{"compound": "triclinic C₃O₆BCl₃", "space_group": "P1", "method": "r2SCAN+rVV10", "modulus of rigidity (G) [GPa]": 2, "modulus of elasticity [GPa]": 7}
{"compound": "rhombohedral Mg₃LaSb₃", "space_group": "R3̄", "method": "r2SCAN+rVV10", "modulus of rigidity (G) [GPa]": 27, "modulus of elasticity [GPa]": 66}
{"compound": "Na3GaSiO5", "space_group": "Pna21", "method": "r2SCAN", "modulus of rigidity (G) [GPa]": 35, "modulus of elasticity [GPa]": 89}
{"compound": "tetragonal BiPd₆Pa", "space_group": "P4/mmm", "method": "LDA", "modulus of rigidity (G) [GPa]": 46, "modulus of elasticity [GPa]": 126}
{"compound": "monoclinic Li₂ZnGeO₄ (lithium zinc germanate)", "space_group": "Pc", "method": "r2SCAN", "modulus of rigidity (G) [GPa]": 45, "modulus of elasticity [GPa]": 116}
{"compound": "triclinic Nb₂Se₃S₃", "space_group": "P1̄", "method": "r2SCAN", "modulus of rigidity (G) [GPa]": 18, "modulus of elasticity [GPa]": 45}
{"compound": "orthorhombic InNi₃As", "space_group": "Pbcm", "method": "r2SCAN", "modulus of rigidity (G) [GPa]": 40, "modulus of elasticity [GPa]": 110}
{"compound": "orthorhombic Al₃NiSi₂O₁₀", "space_group": "Pnn2", "method": "r2SCAN", "modulus of rigidity (G) [GPa]": 88, "modulus of elasticity [GPa]": 221}
{"compound": "RaSc8As4Se6", "space_group": "P2/m", "method": "r2SCAN", "modulus of rigidity (G) [GPa]": 40, "modulus of elasticity [GPa]": 100}
{"compound": "tetragonal PbPd₂Mg", "space_group": "I4/mmm", "method": "r2SCAN", "modulus of rigidity (G) [GPa]": 26, "modulus of elasticity [GPa]": 71}
{"compound": "MnFeGe", "space_group": "Pnma", "method": "r2SCAN", "modulus of rigidity (G) [GPa]": 64, "modulus of elasticity [GPa]": 166}
{"compound": "orthorhombic Cd₃Pt₅", "space_group": "Cmmm", "method": "r2SCAN", "modulus of rigidity (G) [GPa]": 55, "modulus of elasticity [GPa]": 151}